Task: estimate the DD-PBE0 on HSE06 geometries result for a complex of a missing Al atom and a N dopant on an O site in theta-alumina (charge -3, spin 1/2, on the Al site with 4 O at a mean 1.77 Å and the O site with 3 Al at a mean 1.83 Å, about Cs symmetry, nucleus: Al with 4 O at 1.75 to 1.78 Å, 4.25 Å from the atom with the most spin).
Answer: quadrupole coupling eQVzz/h of ²⁷Al 5.15 MHz and net spin on the atom (in its Voronoi cell) 0.002 electrons

Task: estimate the r²SCAN on HSE06 geometries result for a complex of a Ga dopant on an Al site and a Ca dopant on an Al site in aluminum nitride (AlN) (charge 0, spin 1/2, about C1 symmetry, nucleus: Al with 4 N at 1.86 to 1.93 Å, 1.93 Å from the atom with the most spin).
Answer: quadrupole coupling eQVzz/h of ²⁷Al 8.32 MHz and net spin on the atom (in its Voronoi cell) -0.003 electrons